| crystal | space group | case | functional | result |
|---|---|---|---|---|
| MnNi2 intermetallic | P21/m | - | DFT (PBEsol) | E_f 0.0 eV per atom |
| HfTaW2C4 (hafnium tantalum tungsten carbide) | C2/m | +1.6% biaxial strain in the (001) plane | r2SCAN meta-GGA | density of states within about 0.2 eV of the Fermi energy 0.220 states/eV per atom; strain energy E_s 12.29 meV/atom; half-trace of the in-plane stress tensor (compression negative) 11.03 GPa |
| PtCo3Ag3Cu intermetallic | P-4m2 | - | PET-OMat-S (machine-learned potential) | bulk modulus 142 GPa |
| Pt2Zn | P63/mmc | - | PET-OMat-S (machine-learned potential) | softest optical mode frequency at q = 0 (negative if unstable) -26.31 cm-1 |
| Ti5Rh4Al intermetallic | P4/mmm | - | DFT-LDA | E_f -0.7 eV per atom |
| BaFS | C2/m | - | r2SCAN meta-GGA | m_e* 1.72 m₀ |
| ZnGaSnBi3 intermetallic | Imm2 | - | HSEsol | density of states within about 0.2 eV of the Fermi energy 0.079 states/eV per atom |
| Ag2CdS2SeSnTe | Cm | -1.2% uniaxial strain along [010] | SOGGA | mean atomic volume 26 Å³ per atom |